First-principles data

LaAu5Ga2 (Immm, #71) by r2SCAN meta-GGA → density ρ 13.1 g/cm³
K3Bi5Cu2S10 (Pnnm) by r²SCAN+rVV10 shifted to the HSE06 gap → n(0) 2.90, clamped-ion dielectric permittivity ε(∞) 8.40, refractive index at 589 nm 3.26, long-wavelength birefringence 0.160, birefringence (λ = 589 nm) 0.262, absorption threshold for vertical transitions at α = 1 μm⁻¹ 1.79 eV
Rb2ScNpTe4 (P2/m, #10) by r²SCAN+rVV10 shifted to the HSE06 gap → n(589 nm, E ⊥ ab) 2.64, index of refraction along b at a wavelength of 589 nm 3.51, index of refraction for a-polarized light (589 nm) 3.42
CaCoO3 (P-1, #2) by r²SCAN+U → net magnetic moment μ 0.0 μ_B/atom
Cu3Co(OH)6Cl2 (P21, #4) by r²SCAN+U shifted to the HSE06 gap → absorption threshold for vertical transitions at α = 1 μm⁻¹ 3.55 eV, calculated blueshift of the absorption onset from the bandgap 0.02 eV, absorption threshold for vertical transitions at α = 10 μm⁻¹ 3.85 eV, direct contribution to the absorption coefficient at 589 nm 0.00 per μm, theoretical maximum power conversion efficiency of a 0.5 μm thick solar cell from direct absorption 1.1 %
Sc3Ru4In (R-3m) by r2SCAN meta-GGA → 5p-projected electron count per In site in the occupied bands 2.1, centroid of the occupied In 5p PDOS (E_F = 0) -3.03 eV
Cs3KCu2As2 (Pm, #6) by r²SCAN with spin–orbit coupling → SOC-corrected r2SCAN band gap 1.04 eV
NaBaGaSe3 (Pnma) by r²SCAN+rVV10 shifted to the HSE06 gap → n(0) 2.28, clamped-ion dielectric permittivity ε(∞) 5.21, refractive index at 589 nm 2.41, long-wavelength birefringence 0.071, birefringence (λ = 589 nm) 0.102, absorption threshold for vertical transitions at α = 1 μm⁻¹ 3.05 eV
Re2O3(PO4)2 (Pnma) by r2SCAN meta-GGA → pressure derivative of the band gap 14.2 meV/GPa, calculated dE_g/d ln V -0.45 eV, calculated direct band gap deformation potential ∂E_g,dir/∂ln V -0.28 eV, B 31.6 GPa
Ba2SrPbSe4 (P2/m, #10) by r²SCAN+rVV10 → atomic volume 33 Å³/atom
La3Ni4Al2 (C2/m, #12) by r2SCAN meta-GGA → Im ε_inter at ħω = 0.5 eV 81, Im ε_inter at ħω = 0.75 eV 53, Im ε_inter at ħω = 1 eV 35, Im ε_inter at ħω = 1.25 eV 29, Im ε_inter at ħω = 1.5 eV 25, Im ε_inter at ħω = 2 eV 19
Gd4OsBr4 (C2/c, #15) by HSE06 hybrid DFT → calculated direct band gap 0.82 eV, calculated E_g^SOC 0.78 eV
RhPtSb (F-43m, #216) by r2SCAN meta-GGA → 5p-projected electron count per Sb site in the occupied bands 3.2, centroid of the occupied Sb 5p PDOS (E_F = 0) -5.33 eV
SrAu2Zn3 (C2/m) by r2SCAN meta-GGA → formation energy from the elements -0.4 eV atom⁻¹
HfRh6Ga5 (Cmmm, #65) by r2SCAN meta-GGA → stiffness coefficient c11 301 GPa, stiffness coefficient c12 146 GPa, stiffness coefficient c13 184 GPa, stiffness coefficient c22 307 GPa, stiffness coefficient c23 179 GPa, stiffness coefficient c33 253 GPa
Ce4UO8S2 (R-3m, #166) by r²SCAN+rVV10 → sulfur electric field gradient (V_zz) 2.19 ×10²¹ V/m², η of the EFG at S 0.00, unsigned quadrupole coupling constant (QCC) of S 3.67 MHz, position of the highest-frequency peak in the sulfur NQR spectrum 1.84 MHz